First-principles data

- SrBaSb2O4Cl2 in #38: HSE06 (remark: without LO-TO splitting) highest phonon wavenumber at q = 0 (without LO–TO splitting) 617 1/cm
- Sn3Mg4GeSb8 in #1: SOGGA harmonic mean of the directional hole effective masses 0.123 m_0